{"compound": "Ru2PtAg", "space_group": "R3m, No. 160", "method": "PET-OMAD-S (machine-learned potential)", "formation enthalpy [eV atom⁻¹]": 0.13}
{"compound": "Fe7Pt6Pd", "space_group": "P4/mmm", "method": "MACE-MPA-0 (machine-learned potential)", "formation enthalpy [eV atom⁻¹]": -0.21}
{"compound": "YSc2Cu", "space_group": "Cmcm, No. 63", "method": "PBEsol", "formation enthalpy [eV atom⁻¹]": -0.11}
{"compound": "Zr2Sb", "space_group": "I4/mmm, No. 139", "method": "PBEsol", "formation enthalpy [eV atom⁻¹]": -0.72}
{"compound": "Ti3Ir2PdZnIn2", "space_group": "Amm2, No. 38", "method": "BLYP", "remark": "doubtful: it includes the strain energy of another functional's geometry", "formation enthalpy [eV atom⁻¹]": -0.48}
{"compound": "Sr2LaFe3O9", "space_group": "P-3m1, No. 164", "method": "BEEF-vdW", "formation enthalpy [eV atom⁻¹]": -2.20}
{"compound": "Ca4Co3NiO4", "space_group": "Fmmm, No. 69", "method": "r2SCAN", "remark": "doubtful: it includes the strain energy of another functional's geometry", "formation enthalpy [eV atom⁻¹]": -1.46}
{"compound": "Ti2In5", "space_group": "P4/mbm", "method": "r2SCAN+rVV10", "formation enthalpy [eV atom⁻¹]": -0.26}
{"compound": "Pt5Ag6", "space_group": "C2/m, No. 12", "method": "r2SCAN+SOC", "remark": "doubtful: it includes the strain energy of another functional's geometry", "formation enthalpy [eV atom⁻¹]": -0.02}
{"compound": "BaAl2Sn2", "space_group": "P4/nmm", "method": "r2SCAN+SOC", "formation enthalpy [eV atom⁻¹]": -0.35}
{"compound": "CoNi3B4", "space_group": "Pm", "method": "PET-OMat-S (machine-learned potential)", "formation enthalpy [eV atom⁻¹]": -0.27}
{"compound": "Ta2Ti3Ru7", "space_group": "P3m1, No. 156", "method": "PET-OMat-S (machine-learned potential)", "formation enthalpy [eV atom⁻¹]": -0.22}